DFT-r2SCAN gives In2AlGaN2As2 (Pm) (1 + 1 superlattice) a mean distance from Ga to its nearest neighbour of 1.959 Å and a mean distance from Al to its nearest neighbour of 1.865 Å.